Calculated properties

crystal, space group, system, functional, result, expt.
Tl3VO4, P213, -, r2SCAN meta-GGA, ρ 7.82 g/cm^3; energy above the lowest-energy combination of other phases 31 meV/atom; cohesive energy 4.42 eV atom⁻¹, -
Bi2Al5Se8Br5, P3m1, -, r²SCAN+D4, ρ 4.62 g/cm^3; energy above the lowest-energy combination of other phases 32 meV/atom, -
K3CaMgSbO6, C2, -, r2SCAN meta-GGA, ρ 3.93 g/cm^3; energy above the lowest-energy combination of other phases 9 meV/atom; cohesive energy 4.34 eV atom⁻¹, -
TaRu3Si, Cmcm, -, DFT (PBE), ρ 11.77 g/cm^3; energy above the lowest-energy combination of other phases 114 meV/atom; cohesive energy 6.88 eV atom⁻¹; density of states at the Fermi level 0.83 per eV per atom, -
iridarsenite (IrAs2), P21/c, spin polarisation off, r2SCAN meta-GGA, ρ 10.73 g/cm^3; cohesive energy 4.83 eV atom⁻¹, IrAs2 (P21/c): density 10.86 g/cm³ (300 K)
LuCuP2Se6, P31c, -, r²SCAN+rVV10, ρ 5.23 g/cm^3; energy above the lowest-energy combination of other phases -4 meV/atom; cohesive energy 3.83 eV atom⁻¹, -
K2AgBi, Cmcm, -, r²SCAN+rVV10, ρ 4.72 g/cm^3; energy above the lowest-energy combination of other phases -21 meV/atom; cohesive energy 2.29 eV atom⁻¹, -
CsLi2AsS4, I-42m, -, DFT (PBEsol), ρ 2.98 g/cm^3, -
LiAg3O2, Ibam, -, r2SCAN meta-GGA, ρ 7.18 g/cm^3; energy above the lowest-energy combination of other phases -26 meV/atom; cohesive energy 3.31 eV atom⁻¹, density 7.04 g/cm³
Fe(OH)2F, C2, -, BEEF-vdW, ρ 3.17 g/cm^3, -
SrLaSi4, I-4m2, -, r2SCAN meta-GGA, ρ 4.19 g/cm^3; cohesive energy 4.64 eV atom⁻¹; density of states at the Fermi level 0.30 per eV per atom, -
Rb2O, I4/m, -, r²SCAN+rVV10, ρ 2.93 g/cm^3; energy above the lowest-energy combination of other phases 88 meV/atom; cohesive energy 2.54 eV atom⁻¹; density of states at the Fermi level 0.16 per eV per atom, "Rb2O (Fm-3m): cohesive energy 2.56 eV per atom (atomization enthalpy at 298 K, from measured heats, thermochemical cycle); Rb2O (cubic, Fm-3m): density 4 g/cm³ (298 K)"
cubic elpasolite Cs2NaEuCl6, -, -, DFT (PBE), ρ 3.26 g/cm^3; energy above the lowest-energy combination of other phases -10 meV/atom; cohesive energy 3.34 eV atom⁻¹; density of states at the Fermi level 1.10 per eV per atom, -
CdPo, F-43m, -, r²SCAN+rVV10, ρ 7.08 g/cm^3; energy above the lowest-energy combination of other phases -179 meV/atom; cohesive energy 2.19 eV atom⁻¹, density 7.2 g/cm³ (sphalerite)
RbBiFe2O5, P2/c, -, r²SCAN+U, ρ 5.86 g/cm^3; energy above the lowest-energy combination of other phases -25 meV/atom, -
TaRuSn, F-43m, -, r2SCAN meta-GGA, ρ 11.27 g/cm^3; cohesive energy 5.98 eV atom⁻¹; density of states at the Fermi level 1.697 per eV per atom, -
ordered K0.5Na0.5SrBi, I-42d, -, DFT (PBE), ρ 4.26 g/cm^3; energy above the lowest-energy combination of other phases 52 meV/atom; cohesive energy 2.36 eV atom⁻¹, -
Y2MnFeO6, P21/c, -, r²SCAN+U, ρ 5.64 g/cm^3; energy above the lowest-energy combination of other phases 8 meV/atom, -
WCoP, P-62m, -, r2SCAN meta-GGA, ρ 12.61 g/cm^3; cohesive energy 5.71 eV atom⁻¹, -
NaAuAs, P63/mmc, -, r2SCAN meta-GGA, ρ 7.14 g/cm^3; cohesive energy 2.81 eV atom⁻¹; density of states at the Fermi level 0.57 per eV per atom, -
CaYRh2O6, Amm2, -, r2SCAN meta-GGA, ρ 6.46 g/cm^3; energy above the lowest-energy combination of other phases 11 meV/atom; cohesive energy 5.59 eV atom⁻¹, -
Ba2AsI, R-3m, -, r2SCAN meta-GGA, ρ 4.68 g/cm^3; cohesive energy 3.81 eV atom⁻¹, -
TlLuSe2, R-3m, -, r²SCAN+rVV10, ρ 8.14 g/cm^3; energy above the lowest-energy combination of other phases -72 meV/atom; cohesive energy 4.63 eV atom⁻¹, -
NaLi2AlF6, R3, -, r2SCAN meta-GGA, ρ 2.93 g/cm^3; energy above the lowest-energy combination of other phases 26 meV/atom; cohesive energy 4.74 eV atom⁻¹, -